First-principles data

WCo5 [Cmmm], -1.2% biaxial strain in the (001) plane by PBEsol → maximum distance from Co to its first-shell neighbors 2.523 Å, strain perpendicular to the (001) plane 1.329 %
CoIn2 [Fddd], -1.5% uniaxial strain along [001] by r2SCAN → maximum distance from Co to its first-shell neighbors 2.758 Å, average lateral strain 0.358 %